ZnCd$_3$SSe$_2$Te (Cm, monoclinic), +2% strain applied along the [010] axis by hybrid DFT (HSE06) -> cell length a 14.24 angstrom, b lattice parameter 4.355 angstrom, cell length c 7.390 angstrom, theoretical density 5.320 g/cm³, mean nearest-neighbour distance 2.558 angstrom, min. Te–1NN distance 2.663 angstrom